compound	space group	case	theory	remark	result
rhombohedral Ba2PrSbO6	R-3	neutral Pr vacancy, 40-atom simulation cell, with respect to the elemental phases	r²SCAN	-	E_f 8.4 eV
tetragonal LaCoNiP2	I-4m2	(100)-oriented surface, 3.8 Å thick film	r²SCAN+rVV10	-	E_vac − E_F 4.5 eV
VRh8	-	(100) slab, ~8 Å slab cut parallel to {110} of the cubic parent structure, with Ni occupying the outermost Rh sites	BEEF-vdW	doubtful	E_vac − E_F 4.7 eV
monoclinic Hf6ZrN7	C2/m	-	r²SCAN+SOC	-	DOS within ~0.4 eV of E_F 0.301 states/eV per atom
orthorhombic Rh5Sn	Cmmm	-	SevenNet-l3i5 (machine-learned potential)	-	volume 15 Å3/atom
hexagonal K6MnTe4	P6_3mc	neutral Mn on the Te site (7-fold site), 44 atoms/cell	GGA-PBEsol	doubtful: the moment doesn't fit the electron count, so bands are partly filled on this k-mesh	calculated largest energy gap near the Fermi level 0.724 eV; calculated ε(lowest unoccupied) − ε(highest occupied) 0.000 eV
Co2Ga2Sn	P-3m1	(0001) surface, 14.6 Å film	r²SCAN+rVV10	-	E_vac − E_F 4.9 eV
hexagonal HfTiN2	P6_3/mmc	-	WC	-	DOS within ~0.4 eV of E_F 0.140 states/eV per atom